First-principles data

LiGe in I41/amd
functional: r2SCAN
shear elastic modulus: 29 GPa
Young's modulus of elasticity: 72 GPa

monoclinic ordered AgZnGe₀.₅Si₀.₅Te₃ in #4
functional: r2SCAN
shear elastic modulus: 12 GPa
Young's modulus of elasticity: 32 GPa

rhombohedral GePo in #160
functional: r2SCAN+rVV10
shear elastic modulus: 23 GPa
Young's modulus of elasticity: 57 GPa

tetragonal TlYTe₄ in #129
functional: r2SCAN+rVV10
shear elastic modulus: 18 GPa
Young's modulus of elasticity: 49 GPa

orthorhombic LiAgIn₂Te₄ in #17
functional: r2SCAN
shear elastic modulus: 13 GPa
Young's modulus of elasticity: 34 GPa

Nb2BS in P63/mmc
functional: r2SCAN
shear elastic modulus: 126 GPa
Young's modulus of elasticity: 309 GPa

Ag2BeGeS4 in I-4
functional: r2SCAN
shear elastic modulus: 22 GPa
Young's modulus of elasticity: 60 GPa

cubic ScMgRuAu in #216
functional: PBEsol
shear elastic modulus: 41 GPa
Young's modulus of elasticity: 112 GPa

orthorhombic Pd₅Cu₂In₂ in #65
functional: r2SCAN
shear elastic modulus: 55 GPa
Young's modulus of elasticity: 149 GPa

cubic Nb₆NiSn in #200
functional: r2SCAN
shear elastic modulus: 68 GPa
Young's modulus of elasticity: 179 GPa

BiIrTe in P213
functional: r2SCAN+rVV10
shear elastic modulus: 77 GPa
Young's modulus of elasticity: 191 GPa

orthorhombic Ac₂Te₃S₂ in #65
functional: r2SCAN
shear elastic modulus: 23 GPa
Young's modulus of elasticity: 57 GPa

tetragonal titanium nitride bromide in #129
functional: r2SCAN
shear elastic modulus: 19 GPa
Young's modulus of elasticity: 47 GPa

Sc2NbMo2C4H in R3m
functional: PBEsol
shear elastic modulus: 147 GPa
Young's modulus of elasticity: 366 GPa

tetragonal ordered Cs₂Hg₀.₅Cd₀.₅Sn in #84
functional: r2SCAN+rVV10
shear elastic modulus: 4 GPa
Young's modulus of elasticity: 12 GPa

orthorhombic BaMg₂Te₃ in #63
functional: r2SCAN
shear elastic modulus: 15.4 GPa
Young's modulus of elasticity: 39.7 GPa